DFT results

* SSc₂ (P3̄m1): DFT-HSE06 volume 20.6 Å³/atom
* Cs2AuAs (Cmcm): DFT (LDA) volume 32.4 Å³/atom
* Mo₉NbW₂ (Immm), +0.75% equibiaxial strain in (010): DFT-HSE06 volume 15.8 Å³/atom
* Ir₄ScSr (F4̄3m): DFT-PBEsol volume 17.5 Å³/atom